Formula & Case & Theory & Remark & ΔE_elec of reaction [eV] & Free energy change of the reaction at 200 °C, 1 bar of each gas [eV] & Free energy change of the reaction at 300 °C, 1 bar of each gas [eV] & Free energy change of the reaction at 400 °C, 1 bar of each gas [eV] \\
\hline
deposition reaction Mo(CH2CHCH2)4 + 2 H2 → Mo + 6 C2H4 (solid Mo, all other species gaseous) & - & rev-vdW-DF2 & this method missed its lab check, putting depositions too far uphill & 0.70 & -2.23 & -2.84 & -3.43 \\
reaction 1/2 [RuF5]2(g) + 5/4 SiH4(g) → Ru(s) + 5/4 SiF4(g) + 5/2 H2(g) & - & r2SCAN+rVV10//rev-vdW-DF2 & this method missed its lab check, putting depositions too far uphill & -9.88 & -11.00 & -11.21 & -11.43 \\
reaction 2 Ni(dmap)2(g) + 2 SiCl4(g) → Ni2Si(s) + 2 CH3N(CH3)CH2C(CH3)O(g) + 2 CH3NCH2(g) + SiCl2(g) + 3 C2H2(g) + 6 HCl(g) + 2 H2O(g) & dmap: 1-dimethylamino-2-propoxide & r2SCAN+rVV10//rev-vdW-DF2 & this method missed its lab check, putting depositions too far uphill & 17.23 & 5.88 & 3.81 & 1.74 \\
the reaction RuCp2(g) + AlH3(N(CH3)3)(g) → RuAl(s) + 2 CpH(g) + N(CH3)3(g) + 1/2 H2(g) & - & rev-vdW-DF2 & this method missed its lab check, putting depositions too far uphill & -1.21 & -2.27 & -2.50 & -2.73 \\
the reaction Ir(cod)Cp(g) + 1/2 chd(g) → Ir(s) + cod(g) + 1/2 C6H6(g) + CpH(g) & chd: 1,3-cyclohexadiene, cod: 1,5-cyclooctadiene & optB88-vdW//rev-vdW-DF2 & this method missed its lab check, putting depositions too far uphill & -0.34 & -1.29 & -1.47 & -1.66 \\
reaction Ta(CH3O)5(g) + 3 Al(CH3)3(g) → Al3Ta(s) + 3/2 CH3OH(g) + 7/2 CO(g) + 9 CH4(g) & - & rev-vdW-DF2 & this method missed its lab check, putting depositions too far uphill & 2.09 & -3.65 & -4.76 & -5.84 \\
reaction Ni(EtCp)2(g) + 3 AlH(CH3)2(g) → NiAl(s) + 2 Al(CH3)3(g) + 2 cyclo[C(CHCH3)CHCHCHCH](g) + 5/2 H2(g) & - & rev-vdW-DF2 & this method missed its lab check, putting depositions too far uphill & -1.23 & -2.84 & -3.13 & -3.42 \\
reaction 1/2 [RhCl(CO)2]2(g) + 1/6 B2H6(g) → Rh(s) + 1/3 BCl3(g) + 2 CO(g) + 1/2 H2(g) & - & r2SCAN+rVV10//rev-vdW-DF2 & this method missed its lab check, putting depositions too far uphill & 1.30 & -0.27 & -0.56 & -0.84 \\
the reaction 9 Cu(dmap)2(g) + 22 [Al(CH3)2Cl]2(g) → Cu9Al4(s) + 18 Al(dmap)(CH3)2(g) + 22 Al(CH3)Cl2(g) + 30 CH3(g) & dmap: 1-dimethylamino-2-propoxide & RPBE//rev-vdW-DF2 & this method missed its lab check, putting depositions too far uphill & 33.35 & 1.43 & -4.43 & -10.22 \\
reaction Ru(acac)3(g) + 6 Al(CH3CH(CH2)CH3)3(g) → RuAl6(s) + Hacac(g) + 2 CH3CHCHC(CH3)O(g) + 18 CH3C(CH2)CH3(g) + 11/2 H2(g) + 2 H2O(g) & Hacac: acetylacetone (enol), acac: acetylacetonate & r2SCAN+rVV10//rev-vdW-DF2 & this method missed its lab check, putting depositions too far uphill & 10.91 & -7.04 & -10.33 & -13.62 \\
reaction Mo((CH3)3CN)2(N(CH3)2)2(g) + Si2Cl6(g) + 4 H2(g) → MoSi2(s) + 2 CH3C(CH2)CH3(g) + 2 CH3NCH2(g) + 6 HCl(g) + 2 NH3(g) & - & RPBE//rev-vdW-DF2 & this method missed its lab check, putting depositions too far uphill & 3.62 & -1.09 & -2.03 & -2.97 \\
formation of solid PtSi from gaseous Pt(PF3)4 and SiH4 with release of 4 PF3(g) and 2 H2(g) & - & r2SCAN+rVV10//rev-vdW-DF2 & this method missed its lab check, putting depositions too far uphill & 0.96 & -2.10 & -2.68 & -3.24 \\